Calculated properties

A sheet of CrI3 (R-3) (2 layers) was studied in DFT-LDA, where its E_vac − E_VBM equals 5.90 eV.

Within hybrid DFT (HSE06), the (100) face of I4 In2 Sr1 (C2/m) (12.2-Å-thick slab) is found to have an E_vac − E_VBM of 6.13 eV.